First-principles data

At the DFT-PBEsol level, Ta2O5(010) in #65 (19.5 Å film) shows an E_surf of 0.75 J/m^2.

According to DFT (r2SCAN), AlBNSb in #160 has an average DOS within approximately ±0.4 eV of the Fermi level of 0.116 states/eV per atom.

According to DFT-PBE, La4S5O in #8 has a cell volume per atom of 25.8 A^3/atom.

According to DFT-PBEsol, a Ga-on-Li substitution (next to 8 Li) in Li3Au in #225 (1 in 24) has a relative change in volume per atom of -1.081 %.

At the DFT-PBEsol level, Hf4Al2CN(11-20) in #164 (6.4 Å film) shows a workfunction of 3.34 eV.

According to DFT-PBE, Pt2Cu3(10-11) in #166 (6.9 Å film) has an average DOS within approximately ±0.2 eV of the Fermi level of 0.836 states/eV per atom.

According to TPSS, Zn3Si2GeP6 in P31m (remark: doubtful: the average over energy may be far from the value at the Fermi level itself, and can even change the other way) has an average DOS within approximately ±0.4 eV of the Fermi level of 0.185 states/eV per atom.

According to r2SCAN+D3(BJ), ordered In0.5Ga0.5AlSe0.5S2.5 in #6 (remark: doubtful: it includes the strain energy of another functional's geometry) has a formation energy of -0.97 eV per atom.

At the r2SCAN+rVV10 level, rutile VO2(100) (6.8 Å film) shows a workfunction of 5.97 eV. Measurements on VO2 (P21/c) find a work function of 4.81 eV.

At the DFT-PBE level, a sheet of Sn3S3TeSe2 (remark: doubtful: the cell and its end members may not have kept one structure) shows an alloy formation energy referenced to the corresponding SnSSe and SnSTe sheets of -2.489 meV atom⁻¹.

At the DFT-PBEsol level, anatase-type IrO2(001) (4.8 Å film) shows a mean nearest-neighbor separation of 1.958 Å, a slab thickness between the outermost nuclei of 2.884 Å and a minimum atomic pair distance r_min of 1.954 Å.

At the hybrid DFT (HSE06) level, the (110) surface of VNbO4 in I41md (7.0 Å film) shows a largest on-site spin moment of 1.485 μ_B.

At the MACE-MPA-0 (machine-learned potential) level, CuAg3O2 in #72 shows a cell volume per atom of 15.0 A^3/atom.

According to DFT (r2SCAN), HfZr7N8 in C2/m has a cell parameter a of 11.20 Å, a lattice parameter b of 6.480 Å, a cell length c of 5.607 Å, a mass per unit volume of 8.036 g/cm3, a mean nearest-neighbor separation of 2.268 Å and a β (conventional cell) of 109.4 degrees.

At the DFT (LDA) level, a Sb-on-Si substitution in 2H-SiC in #186 (1 in 18) shows a calculated largest gap near EF of 2.215 eV and a calculated electronic gap between occupied and empty levels of 0.000 eV. In the lab, undoped SiC (2H, P63mc) shows a band gap of 3.3 eV (298 K, indirect, approximate).

According to WC, RhCo(10-10) in #194 (9.1 Å film) has a magnetic moment of 1.19 μB/atom.

At the r2SCAN+rVV10 level, a sheet of WMoSe4 in Pmma (2 layers) shows a conduction band minimum below the vacuum level of 3.95 eV.

At the DFT-PBE level, a (111)-oriented surface of atokite (Pd3Sn) (11.5 Å film) (remark: doubtful: it includes the strain energy of another functional's geometry) shows an E_surf of 1.09 J/m^2.

At the PBE+D2 level, a free-standing 2D crystal of Nb2O5 in #11 (1 layer) shows a conduction band minimum below the vacuum level of 6.32 eV. Experimentally, Nb2O5 (phase not stated) has an electron affinity of 4.25 eV.

At the DFT-PBEsol level, RuZnB4(110) in #25 (9.8 Å film) (remark: doubtful: it includes the strain energy of another functional's geometry) shows an E_surf of 1.26 J/m^2.

At the DFT-PBE level, an As-on-Si substitution in TiTaSi2 in #71 (under +1% of biaxial strain in the (010) plane (on the ordered crystal's own axes), 1 in 16) (remark: doubtful) shows an energy of substitution of 0.09 eV.

At the DFT-PBEsol level, TiGe(0001) in #194 (12.7 Å film) shows a density of states at the Fermi level of 0.441 states/eV per atom.

According to PBE+D3(BJ), P substituting for S in TiSeS in P-3m1 (1 in 8) has a cell parameter a of 3.409 Å, a cell length c of 11.28 Å, a ⟨d⟩ from the doped site to its 3 NNs of 2.450 Å and a relative change in volume per atom of -1.127 %.

According to DFT (LDA), a neutral Si vacancy (site 2 of 5) in CSi7 in Amm2 (32-atom cell) has an average DOS within approximately ±0.4 eV of the Fermi level of 0.173 states/eV per atom.

According to DFT-PBE, α-ZrSi(010) (7.5 Å film) (remark: doubtful: it includes the strain energy of another functional's geometry) has an E_surf of 1.82 J/m^2.

At the revPBE level, an As-on-C substitution (next to 4 Mo) in MoSiC2 in #156 (1 in 16) (remark: doubtful: it includes the strain energy of another functional's geometry) shows an energy of substitution of 1.04 eV.

At the DFT (r2SCAN) level, a neutral Ge vacancy (next to 4 Si) in ordered Sn0.25Si1.25Ge0.5C in #1 (24-atom cell) shows an average displacement of first-nearest-neighbor atoms away from the defect site of -0.255 Å and a largest displacement of a host atom of 0.785 Å.

According to DFT (r2SCAN), a neutral Zn vacancy (site 4 of 4) in MgZn2O3 in #156 (36-atom cell) has an average displacement of first-nearest-neighbor atoms away from the defect site of 0.235 Å and a largest displacement of a host atom of 0.245 Å.

According to rVV10, PdFe3 in #225 has a magnetic moment of 2.12 μB/atom.

At the DFT-PBE level, YPt2Si2(100) in #129 (4.2 Å film) shows an E_surf of 1.32 J/m^2.

According to hybrid DFT (HSE06), ordered Cd0.5Hg0.5Te(11-20) in #160 (4.7 Å film) has a conduction band minimum below the vacuum level of 3.46 eV.

According to DFT (r2SCAN), a Sn-on-Sb substitution (site 4 of 5) in In6AsSb5 in #156 (6.67% Sn) has a cell parameter a of 4.592 Å, a cell length c of 22.41 Å, a ⟨d⟩ from the doped site to its 4 NNs of 2.786 Å and a relative change in volume per atom of -0.075 %.